Simulation summary

[r2SCAN] (111)-oriented stannite-type CoCu₂S₄Sn surface (remark: may be polar): surface energy σ = 0.60 J m-2
[HSE06] As₄SiSnZn₂ [I4̄, no. 82]: calculated band gap Eg = 1.37 eV